Simulation summary

Calculations on the Hf2Ge(101)/YCu5(10-10) interface with r²SCAN+rVV10 yield a W_sep of 3.09 J/m2, a shortest interfacial contact distance of 2.28 angstrom and a contact potential of -0.865 eV.
Calculations on a LaCuO3(10-14) contact on Ge(110) with r²SCAN+rVV10 with HSE06 band edges (remark: this method failed a lab check: a barrier's change between two metals on one substrate) yield an n-SBH of 0.793 eV and a p-SBH of -0.122 eV.
Calculations on the LaYO3(100)/TiPtGe(110) interface with r²SCAN+rVV10 yield a W_sep of 2.49 J/m2, a shortest interfacial contact distance of 1.84 angstrom and an interfacial dipole of -1.37 eV.
Calculations on Pnma CaZrO3(010) on P63mc InN(10-10) with r²SCAN+rVV10 with HSE06 band edges yield a hole barrier from CaZrO3 into InN of -1.45 eV and an electron barrier from InN into CaZrO3 of 3.50 eV.